SevenNet-0 (machine-learned potential) run on HgB4O7 (space group Cmcm) (remark: without LO-TO splitting) finished: highest optical phonon frequency at Γ = 1153 1/cm
HSE06 run on Al3B4P5As2 (space group Imm2), +1.5% biaxial strain in the (010) plane finished: calculated band gap = 0.84 eV
PET-OMat-S (machine-learned potential) run on ZrCrW (space group P-4m2) finished: elastic stiffness coefficient c44 = 76.67 GPa, Poisson's ratio from the Hill-averaged bulk and shear moduli = 0.326, longitudinal sound velocity v_l (polycrystalline) = 5.084 km/s, v_t (polycrystal) = 2.583 km/s, Θ_D (elastic) = 335.2 K
PBEsol run on Co4Pt5Cu (space group P4/mmm) finished: minimum optical phonon frequency ω_min at the Γ point (imaginary modes negative) = 47.20 1/cm
HSE06 run on Cs2NaBi (space group P63/mmc) finished: elastic stiffness coefficient c33 = 11.71 GPa, elastic stiffness coefficient c44 = 6.73 GPa, Poisson's ratio from the Hill-averaged bulk and shear moduli = 0.239, longitudinal sound velocity v_l (polycrystalline) = 2.060 km/s, v_t (polycrystal) = 1.206 km/s, Θ_D (elastic) = 109.1 K
HSE06 run on lanthanum stannate (space group Fd-3m), +1.5% uniaxial strain along [110] finished: density = 6.752 g/cm^3, average nearest-neighbor distance = 2.143 angstrom, shortest Sn–neighbor distance in the first coordination shell = 2.071 angstrom, longest Sn bond length in the first coordination shell = 2.101 angstrom, average lateral strain = -0.430 %
PBEsol run on vanadium dioxide (space group Fm-3m), on the lattice of WO2 finished: elastic stiffness coefficient c12 = 24.64 GPa, elastic stiffness coefficient c44 = 36.03 GPa, largest on-site spin moment = 1.164 μ_B, Poisson's ratio from the Hill-averaged bulk and shear moduli = 0.288, longitudinal sound velocity v_l (polycrystalline) = 7.435 km/s, v_t (polycrystal) = 4.054 km/s
PBEsol run on GdYIn2Al4 (space group P4/mmm) finished: density of states within about 0.2 eV of the Fermi energy = 0.434 states/eV per atom, spin polarisation near the Fermi level = -13.47 %, shear modulus (VRH average) = 55.86 GPa, Hill Young's modulus E_H = 133.3 GPa, elastic stiffness coefficient c11 = 143.1 GPa, elastic stiffness coefficient c12 = 42.20 GPa
r2SCAN run on Pb2Cr3As2O2 (space group I-4m2), -3% biaxial strain in the (001) plane (remark: doubtful: it relaxed to a cell whose proportions differ from the given one's by over 8%) finished: average volume per atom = 17.2 Å^3/atom
mBEEF run on HfTaMoS6 (space group R3) finished: largest on-site spin moment = 2.135 μ_B
SevenNet-0 (machine-learned potential) run on NaLa2Se3 (space group P-3m1) finished: ΔH_f = -1.86 eV atom⁻¹
PBEsol run on LiRuO3 (space group R3c) finished: average volume per atom = 9.4 Å^3/atom